Calculated properties

Q: What does r²SCAN+rVV10 give for the band of the scissor of CH2 bonded to O and Ru (one mode per cell) at the reacting site after the step OMe* → H2C=O* + H* (earlier: OMe is adsorbed alone) on Ru(0001) with no preadsorbed species (cell covering 1.0 square nanometres) (remark: not checked against measurements; the product may have lower forms)?
A: The IR band intensity per simulation cell (electric field along the surface normal) is 1.2 km/mol.

Task: estimate the PBEsol on r²SCAN geometries result for a Hf dopant on a Pd site in palladium silicide (#189) (most stable of the symmetry-inequivalent sites, chemical-potential limits from the pure elements or the onset of spontaneous vacancies, other compounds neglected) (remark: not checked against measurements; the whole cell distorts, so it may depend on the cell's size).
Answer: dissolution energy of Hf from bulk Hf (Pd-rich) -0.12 eV and dissolution energy of Hf from bulk Hf (Si-rich) -1.27 eV

Q: What does transition-state theory on rev-vdW-DF2//r²SCAN+rVV10 give for the reaction N-AlCl2* + NH2 → N-AlCl(NH2)* + Cl (ligand's substitution by a radical; following N-H* + AlCl3 → N-AlCl2* + HCl; the grafted Al is bonded to one N and two NH2 of the surface) on AlN(10-10) surface with one NH2 bonded to each topmost Al atom and one H to each topmost N atom (calculated in a cell of 0.93 square nanometers) (remark: not checked against measurements; a barrierless path may exist; the products lie above the transition state)?
A: The log10 reaction rate (s⁻¹ per free site, from the gas, 1 Torr, 100 °C) is 0.1, the log10 reaction rate (s⁻¹ per free site, from the gas, 1 Torr, 200 °C) is 0.7, the log10 reaction rate (s⁻¹ per free site, from the gas, 1 Torr, 300 °C) is 1.1, the log10 reaction rate (s⁻¹ per free site, from the gas, 1 Torr, 400 °C) is 1.4, the log10 of the rate constant (s⁻¹) for reaction from the adsorbed state at 100 °C is 6.0 and the log10 of the rate constant (s⁻¹) for reaction from the adsorbed state at 200 °C is 7.1.

Q: What does HSE06 on r²SCAN+rVV10 geometries give for HfO2:Y (Pca2₁, 6.25% cation-site substitution, 1.56% of O sites vacant for charge balance) (epitaxially strained to the (111) plane of the polar phase at 0% biaxial strain, in its own lowest-energy orientation, single Hf30Y2O63 SQS) (remark: not checked against measurements)?
A: The top of the occupied states relative to that of the polar orthorhombic Pca2_1 film, anion-aligned is 0.00 eV and the conduction-band-minimum shift from the polar Pca21 film's value, anion-aligned is 0.00 eV.

Q: What does rev-vdW-DF2 give for SiH2Cl2* → SiH2Cl* + Cl* on Si-terminated TaSi2(10-12) with 11.8 Si/nm² preadsorbed (1.53 nm² of surface per periodic cell)?
A: The Cl–Si distance in the transition state, breaking bond is 2.22 Å, the rigid-slab imaginary frequency at the first-order saddle point, given as a positive number is 98 cm-1, the net Bader charge of the adsorbate at the transition state is -0.33 e and the zero-point vibrational energy correction to the forward reaction barrier is -0.02 eV.

Task: estimate the HSE06 result for interstitial Fe in rutile MgF2 (P42/mnm) (with the pure elements as reservoirs) (remark: a lower state may be missing; a hybrid suits this metal reservoir poorly; not checked against measurements).
Answer: midgap formation energy 2.14 eV, thermodynamically stable charge state at E_F = E_VBM + E_g/2 2 e, E_form at the VBM (q = +3) -9.84 eV, E_form at the VBM (q = +2) -7.33 eV and E_form at the VBM (q = +1) -1.25 eV

Q: What does optB88-vdW//rev-vdW-DF2 give for the reaction of adsorbed SiH4 with adsorbed I to give adsorbed SiH3 and HI on the Si-terminated hexagonal MoSi2(10-11) surface (remark: not checked against measurements; the surface itself rearranges)?
A: The energy of reaction with all species adsorbed separately is 0.80 eV.

Q: What does r²SCAN-D4//ωB97X-D3(BJ) give for gaseous YCl3(NCMe) (name: (acetonitrile)trichloroyttrium) (remark: not checked against measurements)?
A: The AEA (anion rearranges) is 1.61 eV and the E(neutral) − E(anion) at the rearranged anion geometry is 3.44 eV.

Task: estimate the HSE06 ΔSCF on r²SCAN+rVV10 geometries result for a surface O atom (bonded to 3 Hf, and to C of the adsorbate; 3.0 Å below the adsorbate-free surface's top heavy atom) beside intact adsorbed hexafluoroacetylacetone (enol) on F-terminated amorphous HfO2 (6.7 F nm⁻²) (surface concentration Γ = 0.84 nm⁻²) (remark: its lab check passed, but had no case like this; one small patch, and a learned potential made the glass; the surface is metastable, as it has a lower form; a bond of the surface opens).
Answer: O 1s BE (vs. E_vac of the adsorbate-free surface, one-point calibration to experiment) 537.44 eV and O 1s core-level shift with respect to the substrate line 1.81 eV

Task: estimate the r2SCAN result for an Al dopant on an Y site neighboring a Ge dopant on an Y site in C-type yttrium(III) oxide (charge -1, C1 symmetry, atom: the defect's Al, with 4 O as neighbours).
Answer: ω_E (stiffest axis, all other atoms clamped) 475 cm-1, ν̃_E (intermediate-stiffness axis, all other atoms fixed) 435 cm-1 and Einstein wavenumber along the softest principal axis (all other atoms fixed) 409 cm-1

Task: estimate the r²SCAN ΔSCF on HSE06 geometries result for an O atom (bonded to 3 Zn at 1.91 to 2.21 Å and 1 In at 2.17 Å; 3.7 Å from the defect's centre; 2.8 Å into the amorphous InGaZn4O7 from the interface) at an O vacancy with added 2 H (charge +2; 1.4 Å into the amorphous InGaZn4O7 from the interface) in a stack of amorphous HfO2 on an amorphous InGaZn4O7 substrate (remark: atoms' shifts narrowly missed their lab check; one small model of the interface; includes a wider rearrangement of the stack; atoms move off their sites).
Answer: O 1s chemical shift relative to the same atom in the absence of the defect 0.22 eV

Task: estimate the DD-r²SCAN result for a Zn dopant on an In site in c-indium sesquioxide (6-coordinate In site, mean In–O bond length 2.19 Å, spin-only moments 2 μB (charge +1) and 1 μB (charge 0)) (remark: the same atoms are lower as another defect; such values missed their lab check).
Answer: E_em for electron capture at q = +1 (vertical, if radiative) 1.19 eV and E_abs for electron photoemission to the conduction band from q = 0 (vertical) 3.33 eV

Task: estimate the BEEF-vdW on rev-vdW-DF2 geometries result for an ordered monolayer of the alcohol C10H5F17O (R-OH → RO* + H*, R = 1H,1H,2H,2H-perfluorodecyl, H* on a surface anion) on pristine (101) face of TiO2 in the anatase structure (2.58 molecules per square nanometre, with 1 in the computational cell) (remark: this kind of calculation missed its lab check; such changes were mostly too negative; protons moved, so the layer isn't quite the equation's product).
Answer: Φ_coated − Φ_uncoated (step in E_vac at zero band bending) -0.92 eV

Q: What does transition-state theory with Eckart tunneling on r²SCAN-D4//ωB97X-D3(BJ) give for the gas-phase ligand exchange Ir(EtCp)(CO)2 + AlCl3 → IrCl(CO)2 + Al(EtCp)Cl2 (remark: not checked against measurements; in ωB97M-V at 300 °C it's limited by the products' separation, so only an upper bound; the pair may be trapped as a complex)?
A: The common logarithm of the high-pressure limiting rate coefficient in cm³ molecule⁻¹ s⁻¹ at 100 °C is -27.4, the common logarithm of the high-pressure limiting rate coefficient in cm³ molecule⁻¹ s⁻¹ at 200 °C is -23.4, the common logarithm of the high-pressure limiting rate coefficient in cm³ molecule⁻¹ s⁻¹ at 300 °C is -20.8 and the common logarithm of the high-pressure limiting rate coefficient in cm³ molecule⁻¹ s⁻¹ at 400 °C is -19.4.

Q: What does r²SCAN with semicore states give for an In atom (bonded to 5 O at 2.04 to 2.20 Å) in amorphous In-Ga-Zn oxide (In:Ga:Zn = 3:1:1) (defect-free, quenched sample 6) (remark: such values missed their lab check, which had only other elements; a learned potential made the glass)?
A: The C_Q(¹¹⁵In) is 358 MHz.

Task: estimate the LC-ωPBE-D3(BJ)/SMD//B3LYP-D4 result for the aqueous cleavage of the Si-O bond of Si(CH3)(OH)2-OSi(OH)3 (a cluster model of a low-k organosilicate) by water (helped by NH3) (3 further explicit waters, etchant at 1 mol/L, associative path) (remark: this method missed its lab check; the change with temperature is unreliable).
Answer: log10 k (Eyring, per bond, k in s⁻¹, 80 °C, 1 M etchant) 0.1

Task: estimate the HSE06 result for a Mg dopant on a Si site neighboring an interstitial Li atom in α-quartz silicon dioxide (#154) (lowest formation energy configuration for each q) (remark: the spin is unsure; the supercell may bias an open shell's anisotropy; not checked against measurements).
Answer: ε(+1/0) − E_VBM at ΔV/V = -1.5% (hydrostatic) 1.134 eV, ε(+1/0) − E_VBM at ΔV/V = +1.5% (hydrostatic) 1.103 eV, (+1/0) charge transition level above the VBM at -2% biaxial strain in the (001) plane 1.179 eV, (+1/0) charge transition level above the VBM at +2% biaxial strain in the (001) plane 1.046 eV, (+1/0) charge transition level above the VBM at -1% strain under uniaxial stress along [100], most favorable defect orientation 1.130 eV and (+1/0) charge transition level above the VBM at +1% strain under uniaxial stress along [100], most favorable defect orientation 1.091 eV

Q: What does PBEsol on rescaled r²SCAN geometries give for the pair of substitutional Al on the Si site and off-centre substitutional C on the Ni site in nickel monosilicide (#62) (MnP-type lattice, 96-site supercell, 4.13 Å apart on sites 3.48 Å apart, with 1 host neighbour(s) in common, C next to 4 Si and 1 Ni) (remark: not checked against measurements; may include binding to the vacancy beside C; the interaction reaches far, so further shells and periodic images may matter)?
A: The E_b (positive if bound) is 0.080 eV.

Q: What does r²SCAN+rVV10//rev-vdW-DF2 give for SiH2I on the Si-terminated (110) surface of Mo3Si precovered with 5.9 I/nm² (1.35 nm² of surface per periodic cell) (remark: the same calculation in rev-vdW-DF2 missed its lab check on clean surfaces)?
A: The formation energy E_f with respect to gaseous SiH4, HI and H2 is -0.34 eV.

Q: What does HSE06 on r²SCAN geometries give for an In atom (bonded to 6 O; 2.92 Å from the defect) at interstitial H (charge +1; as a hydroxyl; nearest metals Ga at 2.3 Å, In at 2.6 Å, In at 2.7 Å, In at 2.9 Å and In at 2.9 Å) in amorphous phase of In-Ga-Zn-O with 2:3:1 cation stoichiometry (remark: such values missed their lab check, which had only other elements; a learned potential made the glass)?
A: The C_Q(¹¹⁵In) is -218 MHz.

Task: estimate the HSE06-D3(BJ)//r²SCAN+rVV10 result for the reaction O-H* + O-WCl4* → (O)2WCl3* + HCl (later ligand exchange; following O-H* + WCl5 → O-WCl4* + HCl; the grafted W is bonded to one O and one OH of the surface) on amorphous InGaZnO4 with 6.9 OH per nm² (1.16 nm² cell) (remark: r2SCAN+rVV10 missed its lab check on barriers; charge probably enters the slab's conduction band, so it's sensitive to the k-mesh and method; its electronic state is in doubt; may be largely strain; one patch of a glass that a learned potential made; other bonds change too; the reference surface relaxed to a lower form; the saddle covers only part of the step; the starting fragment isn't quite the equation's).
Answer: energetic span δE, max(E_j − E_i) with state j after state i, desorption included 1.88 eV

Q: What does r²SCAN with half a core hole give for an O atom (of a hydroxyl; neighbours Ga at 1.84 Å (which has 4 O), Zn at 2.03 Å (4 O); H at 0.987 Å; 0.99 Å from the defect) at interstitial H (charge +1; as a hydroxyl; nearest metals Zn at 2.3 Å, Zn at 2.4 Å, Zn at 2.4 Å, Ga at 2.6 Å and Zn at 3.1 Å) in amorphous Ga-Zn oxide (Ga:Zn = 1:5) (1 eV broadening, energy scale calibrated to ZnO's measured peak) (remark: not checked against measurements; a learned potential made the glass; includes a lasting rearrangement of the glass)?
A: The σ_abs at the only O K-edge peak is 1.27 Mb.

Task: estimate the r2SCAN result for vacancy-mediated migration of Os in vanadium mononitride (#187) (substituting for N, as a complex with a vacant N site).
Answer: Bader atomic charge of osmium in the transition-state configuration -0.89 e, transition-state osmium magnetic moment 0.01 Bohr magnetons, transition-state relaxation volume 18.3 Å3, nearest osmium-nitrogen distance at the transition state 2.11 Å and nearest osmium-vanadium distance at the transition state 2.18 Å

Q: What does HSE06 give for W on Hf's site next to interstitial H in HfZrO4 (Pc) (polar orthorhombic phase, Hf and Zr in alternate (001) planes, charge 0, spin 1/2, about C1 symmetry, nucleus: Hf with 7 O at 2.04 to 2.28 Å, 3.82 Å from the atom with the most spin) (remark: hardly checked against measurements for such a metal; the isotropic part lacks core polarization)?
A: The smallest-magnitude principal value of the ¹⁷⁷Hf hyperfine tensor is 6.02 MHz, the intermediate-magnitude principal value of the ¹⁷⁷Hf hyperfine tensor is 6.14 MHz and the hafnium-177 hyperfine interaction tensor eigenvalue farthest from zero is 7.45 MHz.